Computed values

- NaP₁₅ (P1̄, No. 2): r²SCAN+rVV10 shortest P–P bond length 2.16 Å, dNN(Na–P) 2.96 Å
- UKGeO₅ (C2/c, No. 15): r²SCAN+U dNN(Ge–O) 1.76 Å, dNN(U–O) 2.09 Å, dNN(K–O) 2.59 Å
- Sn₃FeCu₂S₈ (R3̄m, No. 166): r²SCAN dNN(Cu–S) 2.30 Å, dNN(Fe–S) 2.50 Å, dNN(Sn–S) 2.57 Å
- InZn₂Mg₈ (C2/m, No. 12): r²SCAN dNN(Mg–Zn) 2.68 Å, dNN(Mg–In) 2.96 Å
- RhSr₄H₇ (C2/m, No. 12): r²SCAN dNN(Rh–H) 1.70 Å, dNN(Sr–H) 2.48 Å
- GaZnAuAg₂ (P2₁/m, No. 11): r²SCAN dNN(Au–Ga) 2.74 Å, dNN(Zn–Ga) 2.76 Å, shortest Ag–Ag bond length 2.79 Å
- VSrTlO₄ (P2₁2₁2₁, No. 19): r²SCAN dNN(V–O) 1.70 Å, dNN(Tl–O) 2.55 Å, dNN(Sr–O) 2.57 Å
- La3Ni7Zn2 (R-3m): r²SCAN dNN(Ni–Zn) 2.47 Å, shortest Ni–Ni bond length 2.53 Å, dNN(La–Ni) 2.96 Å, dNN(La–Zn) 2.99 Å
- Ba2Cu2TeSF2 (P4mm): r²SCAN dNN(Cu–S) 2.46 Å, dNN(Ba–F) 2.62 Å, dNN(Cu–Te) 2.65 Å
- CaCu4Zn8 (I4/mmm): r²SCAN shortest Cu–Cu bond length 2.47 Å, dNN(Cu–Zn) 2.51 Å, shortest Zn–Zn bond length 2.61 Å, dNN(Ca–Zn) 3.05 Å
- Sc4Ta2Ga3C3 (C2/c): r²SCAN dNN(Ta–C) 2.12 Å, dNN(Sc–C) 2.31 Å, shortest Ga–Ga bond length 2.69 Å
- Sn₃Sr₅ (I4/mcm, No. 140): r²SCAN shortest Sn–Sn bond length 2.92 Å, dNN(Sr–Sn) 3.37 Å
- Bi2ZnTiO6 (Amm2): r²SCAN dNN(Ti–O) 1.81 Å, dNN(Zn–O) 1.94 Å, dNN(Bi–O) 2.12 Å
- Mo₂EuRbO₈ (P4/nnc, No. 126): r²SCAN dNN(Mo–O) 1.77 Å, dNN(Eu–O) 2.42 Å, dNN(Rb–O) 3.06 Å
- TlGeSbO₆ (P3̄1c, No. 163): r²SCAN dNN(Ge–O) 1.90 Å, dNN(Sb–O) 1.98 Å, dNN(Tl–O) 2.29 Å
- GaPt₅Mn (P4/mmm, No. 123): r²SCAN dNN(Pt–Ga) 2.55 Å, dNN(Mn–Pt) 2.76 Å
- Mn2CrSi (Fm-3m): r²SCAN dNN(Mn–Cr) 2.60 Å, dNN(Mn–Si) 2.60 Å
- VHfCa₂O₆ (C2/m, No. 12): r²SCAN+U dNN(V–O) 1.88 Å, dNN(Hf–O) 2.05 Å, dNN(Ca–O) 2.35 Å
- C22H32N4O4 (P-1): r²SCAN+rVV10 dNN(H–N) 1.02 Å, dNN(H–O) 1.04 Å, dNN(C–H) 1.08 Å, dNN(C–O) 1.24 Å, shortest C–C bond length 1.38 Å
- Na₃SnSiO₇B (P2₁/m, No. 11): r²SCAN dNN(B–O) 1.33 Å, dNN(Si–O) 1.62 Å, dNN(Sn–O) 2.03 Å, dNN(Na–O) 2.21 Å
- TaAg₂NaS₄ (I4̄2m, No. 121): r²SCAN+rVV10 dNN(Ta–S) 2.28 Å, dNN(Ag–S) 2.54 Å, dNN(Na–S) 2.75 Å
- Pd₃Si (C2/m, No. 12): r²SCAN dNN(Pd–Si) 2.33 Å
- ZnLaGe (P6₃/mmc, No. 194): r²SCAN dNN(Zn–Ge) 2.53 Å, dNN(La–Zn) 3.12 Å, dNN(La–Ge) 3.20 Å
- NpTmCs₂Se₄ (P2/m, No. 10): r²SCAN+rVV10 dNN(Tm–Se) 2.85 Å, dNN(Np–Se) 2.94 Å, dNN(Cs–Se) 3.54 Å